* CrCsO2 in I-42d: r2SCAN+U net moment 0.75 μB/atom
* AgTl2SbSe3 in P213: r2SCAN+rVV10 volume 29.9 Å³/atom
* NaPF6 in R-3: HSE06 calculated least direct gap 9.65 eV
* LuPrO3 perovskite: PBE energy of formation -3.37 eV/atom
* CuCrO5P in C2/c: r2SCAN density 4.36 g/cm³, energy above competing phases 11 meV/atom, cohesive energy 5.14 eV/atom
* Be2Co3P in P-3m1: r2SCAN volume 8.9 Å³/atom
* BeRb2F4 in Pnma: HSE06 calculated least direct gap 9.34 eV
* NbNiO4 in I41md: r2SCAN largest atomic moment 0.94 μB, magnetisation 0.18 T, lead of parallel spins over the best other order 45.9 meV per magnetic atom
* Cu2LaO4 in C2/c: r2SCAN density 6.51 g/cm³, energy above competing phases -17 meV/atom
* InNi2Ce2 in P4/mbm: r2SCAN volume 20.3 Å³/atom
* BaMnGe3O9 in P-6c2: r2SCAN+rVV10 volume 14.0 Å³/atom
* ZnBaH4 in P21/m: r2SCAN energy of formation -0.42 eV/atom
* Zn2AgRbSe3 in P42/mmc: r2SCAN energy of formation -0.76 eV/atom
* Co2ThGe2 in I4/mmm, double counting: fixed, kelvin: 600: PBEsol+DMFT at 600 K with a fixed double counting magnetic ions' share of the states at the poorer edge of the gap by DMFT, taken as 0 if there is no gap or a wide band sets it 0.0 %
* GaCuScLi in F-43m: r2SCAN net moment 0.00 μB/atom
* Ga6Fe6Zr in Immm: r2SCAN calculated band gap 0.00 eV